Calculated properties

Crystal & Symmetry & Functional & Result \\
\hline
Ti5Fe4Ir & P4/mmm, No. 123 & r²SCAN+SOC & orbital contribution to the Ir magnetic moment with spins oriented along the c axis 0.014 μB; orbital moment per Ir atom (M ∥ a) 0.027 μB \\
Ca2Fe2Si2C & C2/m, No. 12 & r²SCAN+SOC & orbital magnetic moment of iron with spins along [401] 0.040 μB; local orbital moment on Fe with [0.36 0 1] as the spin quantisation axis 0.022 μB \\
Cr(NH3)2F3 & C2/m & r²SCAN+SOC & local orbital moment on Cr with [0.88 0.16 1] as the spin quantisation axis -0.026 μB; local orbital moment on Cr with [−0.17 −0.09 1] as the spin quantisation axis -0.025 μB \\
Zr2Fe2In & Cmmm, No. 65 & r²SCAN+SOC & orbital contribution to the Zr magnetic moment with spins oriented along the c axis -0.013 μB; orbital contribution to the Fe magnetic moment with spins oriented along the c axis 0.053 μB; orbital moment per Zr atom (M ∥ a) -0.015 μB; orbital moment per Fe atom (M ∥ a) 0.049 μB \\
Nb2MnGa3 & R-3m, No. 166 & r²SCAN+SOC & orbital moment per Mn atom (M ∥ a) 0.026 μB; local orbital moment on Nb with [0.50 1 0.07] as the spin quantisation axis -0.004 μB; local orbital moment on Mn with [0.50 1 0.07] as the spin quantisation axis 0.023 μB \\
NiPt3 & Imm2, No. 44 & r²SCAN+SOC & orbital contribution to the Ni magnetic moment with spins oriented along the c axis 0.032 μB; orbital moment per Ni atom (M ∥ a) 0.015 μB \\
V2FeCoIr2Al2 & P-4m2 & r²SCAN+SOC & orbital contribution to the V magnetic moment with spins oriented along the c axis -0.014 μB; orbital contribution to the Fe magnetic moment with spins oriented along the c axis 0.035 μB; orbital contribution to the Co magnetic moment with spins oriented along the c axis 0.025 μB; orbital moment per Fe atom (M ∥ a) 0.023 μB; orbital moment per Co atom (M ∥ a) 0.026 μB \\
Co2MnTe6 & C2/m, No. 12 & r²SCAN+SOC & orbital magnetic moment of cobalt with spins along [4 0 −1] 0.008 μB; orbital magnetic moment of manganese with spins along [4 0 −1] 0.063 μB \\
GdBiO2Br2 & P4mm, No. 99 & r²SCAN+SOC & orbital contribution to the Gd magnetic moment with spins oriented along the c axis 0.016 μB; orbital magnetic moment of gadolinium with spins along [110] 0.016 μB \\
V3MoRu2 & P4/mmm, No. 123 & r²SCAN+SOC & orbital moment per Ru atom (M ∥ a) 0.009 μB \\
BaNi2Cu & R3m, No. 160 & r²SCAN+SOC & orbital contribution to the Ba magnetic moment with spins oriented along the c axis -0.001 μB; orbital moment per Ba atom (M ∥ a) -0.003 μB \\
NaMnF3 (sodium manganese trifluoride) & R3c, No. 161 & r²SCAN+SOC & orbital contribution to the Mn magnetic moment with spins oriented along the c axis 0.002 μB; orbital moment per Mn atom (M ∥ a) 0.002 μB \\